Computed values

Calculations on D019 YMg$_{3}$ with PET-OMAD-S (machine-learned potential) yield an enthalpy of formation of -0.10 eV/atom.

With r²SCAN, we obtain for Ti$_{3}$MoRu$_{2}$ (P4/mmm, No. 123) an enthalpy of formation of -0.58 eV/atom.

With GGA-PBEsol, we obtain for TiMoCN (P31m) an enthalpy of formation of -0.59 eV/atom.

Calculations on AgIn$_{2}$SbS$_{2}$ (I$\bar{4}$m2, No. 119) with GGA-PBEsol yield an enthalpy of formation of -0.24 eV/atom.

Calculations on molybdenum(III) chloride (R$\bar{3}$c, No. 167) with DFT-LDA (remark: not the ground state; doubtful: a missing or small moment may come from starting with too little spin, or none) yield an enthalpy of formation of -0.99 eV/atom. When MoCl3 (phase not stated) is measured, the formation enthalpy is -92.5 kcal/mol (298 K).

With r²SCAN, we obtain for Ag2SnSeSTe (Cc) an enthalpy of formation of -0.25 eV/atom.

With PET-OMat-S+D3(BJ) (machine-learned potential), we obtain for diyttrium triselenide (R$\bar{3}$m, No. 166) an enthalpy of formation of -1.85 eV/atom.

With HSE, we obtain for ZnAl$_{3}$ (Cmmm, No. 65) an enthalpy of formation of 0.02 eV/atom.